- SrBiVO₅ (space group No. 2): r2SCAN elastic stiffness constant C45 18.8 GPa, elastic stiffness constant C46 4.5 GPa, elastic stiffness constant C56 6.9 GPa
- Ti₃Zn (space group No. 223): r2SCAN Ti-site V_zz 4.52 ×10²¹ V/m², quadrupole asymmetry parameter for titanium 0.01, abs(C_Q) for Ti 27.0 MHz, highest Ti NQR frequency 5.79 MHz, Zn-site V_zz -0.14 ×10²¹ V/m², quadrupole asymmetry parameter for zinc 0.13
- Sr₃Ni₄Ga₄ (space group No. 217): r2SCAN g(E_F) 0.48 per eV per atom
- YRuRh (space group No. 74): r2SCAN g(E_F) 0.74 per eV per atom
- LaB₃O₆ (space group No. 14): r2SCAN hole mass along the b-axis 3.3 m₀, valence-band hole effective mass at an angle of 9° to the reciprocal axis a* 3.4 m₀, valence-band hole effective mass at an angle of 9° to c 8.4 m₀
- Sc₅MgGa₄ (space group No. 123): r2SCAN width of the photon-energy range with hyperbolic dispersion 0.00 eV, average interband contribution to Im(ε) in the 800–2500 nm range 32
- BaMgAgSb₂ (space group No. 119): r2SCAN+rVV10 Sb 5p PDOS per atom integrated over occupied states 4.5, occupied Sb 5p band center relative to the Fermi level -2.38 eV
- Sc₃IrAg₂ (space group No. 65), recoil-free γ-ray resonance absorption by iridium-193: r2SCAN isomer shift (IS) at the Ir site relative to Ir metal 1.91 mm/s
- Ag(NO₃)₂ (space group No. 15): r2SCAN+rVV10 average Bader charge of Ag 1.12 e, average Bader charge of N 0.92 e, average Bader charge of O -0.49 e
- La₂Pd₅Sb₃ (space group No. 36): r2SCAN Fermi-level density of states g(E_F) in the presence of SOC 0.40 per eV per atom
- TiIrSe₄ (space group No. 12): r2SCAN+rVV10 interband ε_2 at 3 eV 11, interband ε_2 at 5 eV 7.2
- MgFe₃Al₉ (space group No. 12): r2SCAN magnetic moment per atom 0.37 Bohr magnetons per atom